First-principles data

3C-SiC [F-43m, cubic], vanadium on the C site, charge state +1, 2 unpaired electrons, off-site V resembling a vacancy-interstitial pair, free-carrier scattering neglected, defect concentration 1 × 10²⁰ cm⁻³; r2SCAN + T-matrix and Boltzmann transport (remark: this method missed its lab check on dopants that give free carriers; leaves out scattering by the defect's spin or reorientation); mean phonon-defect scattering rate from the mass change alone (2 THz): 0.14 ns⁻¹; mean phonon-defect scattering rate from the mass change alone (3 THz): 0.82 ns⁻¹; mean phonon-defect scattering rate from the mass change alone (4 THz): 3.4 ns⁻¹; mean phonon-defect scattering rate from the mass change alone (6 THz): 40 ns⁻¹; mean phonon-defect scattering rate from the mass change alone (8 THz): 110 ns⁻¹; mean phonon-defect scattering rate from the mass change alone (12 THz): 41 ns⁻¹